With PBEsol, we obtain for the gallium aluminum nitride GaAl$_2$N$_3$ [P3m1] (-2% isotropic strain within the (0001) plane) a strain component in the direction normal to (0001) of 0.831 %.

With PBE+D3(BJ), we obtain for Janus SnSSe [P3m1] (+3% biaxial strain in the (0001) plane) a strain component in the direction normal to (0001) of -3.409 %.

With PBEsol, we obtain for SiC (silicon carbide) [P3m1] (-1.5% isotropic strain within the (0001) plane) a strain component in the direction normal to (0001) of 0.341 %.

With PBEsol, we obtain for omega-titanium (-1.5% isotropic strain within the (0001) plane) a strain component in the direction normal to (0001) of 0.709 %.